DFT results

Na-for-Mo substitution in a freestanding 2H-phase MoS2 monolayer
functional: dielectric-dependent range-separated hybrid r2SCAN
remark: such values missed their lab check
(2-/-) double acceptor level above the valence band: 2.48 eV
(2-/-) double acceptor level below the conduction band: 0.27 eV
(-1/-2) charge transition level relative to the vacuum level: -4.18 eV

gas-phase reaction Ti(NMe2)4 + NH3 → Ti(NH2)(NMe2)3 + HNMe2
functional: ωB97M(2)//PBE0-D3(BJ)
remark: not checked against measurements; the barrier from the reactants' complex may be much higher
single-step enthalpy barrier at 298 K from separated reactants: 50.8 kJ mol⁻¹

bare tungsten(110), reaction Hf(MeCp)2Me(OMe) → Hf(MeCp)2(OMe)* + Me* (Hf(MeCp)2Me(OMe) = methoxo(methyl)bis(methylcyclopentadienyl)hafnium) at a full inhibitor layer of (dimethylamino)trimethylsilane (bound by SiMe3(NMe2) → SiC5H14N* + ½ H2; 2.0 per nm²), surface cell area 1.48 nm², p = 10 Pa
functional: transition-state theory on optB88-vdW//r2SCAN+rVV10
remark: not checked against measurements; an unconfirmed saddle; the inhibitors move aside, over an unknown barrier; with estimated vibrations
log10[k(250 °C)/s⁻¹] for the adsorbed precursor state reacting: -6.0

clean (-111) face of ZrO2 in the monoclinic phase, surface Zr atom (bonded to 6 O and H; 0.9 Å below the adsorbate-free surface's top heavy atom) beside reacted B2H6 (rearranged), 0.75 nm⁻² coverage
functional: r2SCAN on r2SCAN+rVV10 geometries
remark: other products may be lower
Zr Bader charge (ground state): 2.62 e
net Bader charge of the core-ionized zirconium atom, core-hole charge included: 2.65 e

Re at the Σ11 (113)[1-10] symmetric tilt grain boundary in bcc Mo, one solute atom per 0.99 nm²
functional: DFT (r2SCAN)
remark: only its sign was checked against measurements
ΔW_sep per solute atom (Rice-Wang), as-cleaved solute site, negative for embrittlement: 0.65 eV
change in ideal work of separation per area, solute remaining where cleavage leaves it: 0.11 J m-2

gaseous SiFClI, name: chlorofluoroiodosilyl radical
functional: ωB97X-D3(BJ)
ZPVE: 0.151 eV

gas-phase dissociation Hf(MeCp)(NMe2) → Hf(MeCp) + NMe2
functional: B2GP-PLYP-D3(BJ)//ωB97X-D3(BJ)
remark: not checked against measurements; a ground state's spin is unsure; spin-contaminated
bond dissociation energy D_0: 3.98 eV

the gas-phase abstraction GeH4 + CH3 → GeH3 + CH4
functional: transition-state theory with Eckart tunneling on ωB97M-V//ωB97X-D3(BJ)
log10 per-collision reaction probability (HPL, 100 °C): -5.0
log10 per-collision reaction probability (HPL, 200 °C): -4.4
log10 per-collision reaction probability (HPL, 300 °C): -3.9
log10 per-collision reaction probability (HPL, 400 °C): -3.6

fluorite-type cobalt disilicide, silicon-site germanium (GeSi)
functional: DFT (r2SCAN)
remark: not checked against measurements
relaxation volume ΔV_rel: 2.8 Å^3
dE_f/dε for biaxial strain in the (001) plane, tension positive: -27 meV/%
slope of defect formation energy vs. axial tensile strain, uniaxial stress in the [100] direction: -8 meV/%

a Si dangling bond (backed by two Si and one O) near the interface of HfO2/SiO2 on Si(001), 0.6 Å into the Si from interface 1, the upper (001) face of Si against SiO2, total charge 0, reaction: Si-F + H2O → Si-OH + HF
functional: RPBE
remark: one path at one site in one model; not checked against measurements
barrier for the forward reaction: 1.08 eV
E_TS − E_FS: 2.90 eV
reaction energy (negative = exothermic): -1.82 eV

SiH2Br2 on Si-terminated hexagonal MoSi2(10-11)
functional: optB88-vdW//rev-vdW-DF2
remark: the same calculation in rev-vdW-DF2 missed its lab check
adsorption energy E_ads (negative = bound): -0.58 eV
formation energy referenced to gas-phase HBr, SiH4 and H2: -2.15 eV

gas-phase reaction Sc(OtBu)3 + H2O → Sc(OH)(OtBu)2 + tBuOH
functional: transition-state theory on ωB97M(2)//PBE0-D3(BJ)
remark: not checked against measurements; the saddle lies below the separated products; the reactants first form a complex; the barrier from the reactants' complex may be much higher
base-10 logarithm of the per-molecule reaction rate in s⁻¹ at 200 °C and p(co-reactant) = 100 Pa: 6.7
base-10 logarithm of the per-molecule reaction rate in s⁻¹ at 400 °C and p(co-reactant) = 100 Pa: 6.2

gas-phase negative ion formation via e⁻ + ZrCl3Br → ZrCl2Br + Cl⁻
functional: PBE0-D3(BJ)//ωB97X-D3(BJ)
remark: not checked against measurements
thermochemical threshold E_th(0 K): 1.34 eV

gaseous Ge(OAc)2, name: bis(acetato)germanium
functional: ωB97M-V without VV10//ωB97X-D3(BJ)
remark: not checked against measurements
rotationally averaged electronic polarisability in the static limit: 13.5 Å^3

amorphous indium zinc oxide with an atomic In:Zn ratio of 1:3, O atom (bonded to 1 In and 3 Zn; 3.91 Å from the defect) at an O vacancy (charge +2; the missing O was bonded to 2 In and 2 Zn; nearest metals In at 1.6 Å, Zn at 2.8 Å, In at 2.8 Å, Zn at 3.2 Å and Zn at 3.2 Å)
functional: DFT (r2SCAN)
remark: such values missed their lab check; a learned potential made the glass; includes a lasting rearrangement of the glass
¹⁷O quadrupolar coupling constant C_Q: -1.60 MHz
EFG asymmetry parameter η: 0.83

gaseous IF3⁺, doublet, cation of: iodine trifluoride
functional: ωB97X-D3(BJ)
ZPVE: 0.174 eV

gaseous Rh(C5Me5)(C2H4), name: (ethylene)(pentamethylcyclopentadienyl)rhodium
functional: PBE0-D3(BJ)//ωB97X-D3(BJ)
remark: not checked against measurements
vertical IE: 6.18 eV
adiabatic ionization energy: 5.85 eV
vertical electron affinity: 0.32 eV
adiabatic EA: 0.74 eV
vertical photodetachment energy of the anion: 1.06 eV

reaction CH2CH* + O* → C2H2* + OH* on the Ru(0001) surface
functional: optB88-vdW//rev-vdW-DF2
remark: not checked against measurements
energy of reaction with all species adsorbed separately: 0.25 eV

Ti2CN in #141, ruthenium diffusion by exchange with a vacancy, ordered-alloy cell, substitutional defect at Ti as a complex with a Ti monovacancy
functional: optB86b-vdW on r2SCAN geometries
remark: the same calculation in r2SCAN missed its lab check; diffusion in real samples may be far faster
diffusion activation energy at the equilibrium vacancy concentration, bulk Ti reference: 9.66 eV

low-density a-InGaZnO4 (ρ = 5.53 g/cm³), O atom (bonded to 2 In and 2 Zn at 2.02 to 2.22 Å), quenched sample no. 6, free of defects
functional: r2SCAN with semicore states
remark: such values missed their lab check; a learned potential made the glass
¹⁷O quadrupolar coupling constant C_Q: 1.47 MHz

aqueous [ZnF3(OH)]²⁻, tetrahedral, singlet
functional: B3LYP-D4/C-PCM with no outer waters
largest harmonic wavenumber: 3811 cm^-1

gaseous RuO2(OH)2, name: dihydroxodioxoruthenium
functional: ωB97M-V//ωB97X-D3(BJ)
remark: not checked against measurements; unsure, as CCSD(T) disagrees; the double hybrid and the other functionals disagree
vertical IE: 10.68 eV

the reaction CCHC* → CHC* + C* on Ir(111)
functional: harmonic transition-state theory on optB88-vdW//rev-vdW-DF2
remark: the same calculation in rev-vdW-DF2 missed its lab check on barriers
log10(k_1/s⁻¹), forward step, T = 200 °C: 1.5
log10(k_1/s⁻¹), forward step, T = 300 °C: 3.7
log10(k_1/s⁻¹), forward step, T = 400 °C: 5.2
base-10 logarithm of the per-site reverse rate constant in s⁻¹ at 300 °C and unit coverages: 3.7

IrSi (iridium monosilicide) in #62, H bound to the Si vacancy
functional: DFT (r2SCAN)
remark: not checked against measurements
log₁₀ c_v for 50% H trapping at 100 °C (c_v in vacancies per host atom): -15.3
log₁₀ c_v for 50% H trapping at 400 °C (c_v in vacancies per host atom): -8.4
log₁₀ c_v for 50% H trapping at 800 °C (c_v in vacancies per host atom): -5.1

alpha-gallium mononitride, gallium-site rhodium (RhGa), M_tot = 0 μ_B at q = +2, M_tot = 1 μ_B at q = +1
functional: HISS
remark: such values missed their lab check
E_em for electron capture at q = +2 (vertical, if radiative): 2.34 eV
vertical absorption energy for exciting an electron from the defect at charge +1 to the conduction band: 3.72 eV
vertical PL energy, valence band hole captured by the defect at q = +1: 0.34 eV
vertical photoionisation energy for hole release from charge state +2: 1.72 eV

C (carbon) in #227, (111)[11-2] shear superimposed on a constant hydrostatic tensile stress of 2 GPa, other stress components relaxed, stress and strain relative to the hydrostatic state
functional: DFT (r2SCAN)
C–C distance for the most elongated C–C neighbor pair under 32.4% shear strain: 1.722 Å

substitutional Ge on the Al site at the 180° domain wall lying in the (10-10) plane of wurtzite AlN, IDB*-type inversion domain wall (zigzag), defect in the +1 charge state, areal defect density 1/185 Å⁻², flat-wall migration
functional: HSE06 on r2SCAN+rVV10 geometries
remark: not checked against measurements; uncorrected for its images' field, which can attract the wall
energy barrier for the domain wall to step through the defect in the easier direction: 5.967 eV
E_a for the wall step through the defect, harder direction: 6.101 eV
overall energy barrier for the domain wall to pass the defect, easier direction: 6.081 eV
maximum cumulative energy rise as the domain wall passes the defect, harder direction: 6.101 eV

In-Ga-Zn oxide (amorphous, 2:1:2 metal atomic ratio), O atom (bonded to 2 Ga and 1 Zn at 1.86 to 1.99 Å), quenched sample no. 1, free of defects
functional: r2SCAN with semicore states
remark: such values missed their lab check; a learned potential made the glass; the sign means little, as η is near 1
¹⁷O quadrupolar coupling constant C_Q: 3.97 MHz

F-terminated α-quartz SiO2(0001) (9.7 F/nm²), etch step (*O)SiF3 + HCl(g) → *OH + SiClF3(g) (HCl breaking the last Si-O back bond; once the site has reacted with 1 HF), in-plane cell area of 1.44 nm²
functional: r2SCAN+rVV10
zero-point energy correction to the barrier relative to the adsorbed reactant: -0.02 eV
ΔE_ZPE of the transition state vs. separated reactants: 0.01 eV
change in zero-point energy upon adsorption, before reaction: 0.03 eV
ZPE correction to the reaction energy (separated reactants → separated products): 0.10 eV

Ga(NMe2)3 adsorbed on hydroxylated bixbyite In2O3(111), with 3.4 bridging OH per nm², molecularly adsorbed at 0.56 per nm²
functional: r2SCAN+rVV10
remark: a bond of the surface opens
length of the shortest adsorbate-to-surface N-In bond: 2.32 Å
length of the shortest adsorbate-to-surface Ga-O bond: 1.87 Å
largest-magnitude change in Ga-N bond length on adsorption (signed): 0.136 Å
largest-magnitude change in C-N bond length on adsorption (signed): 0.040 Å
largest-magnitude change in C-H bond length on adsorption (signed): -0.010 Å

gaseous SnO, name: tin monoxide
functional: CCSD(T)//ωB97X-D3(BJ)
remark: not checked against measurements
vertical IE: 10.19 eV
adiabatic ionization energy: 9.79 eV
vertical electron affinity: 0.50 eV
adiabatic EA: 0.61 eV
vertical photodetachment energy of the anion: 0.60 eV

gas-phase negative ion formation via e⁻ + WOF2 → WF2 + O⁻
functional: ωB97M-V//ωB97X-D3(BJ)
remark: not checked against measurements; unsure, as CCSD(T) disagrees; a ground state's spin is unsure
thermochemical threshold E_th(0 K): 5.75 eV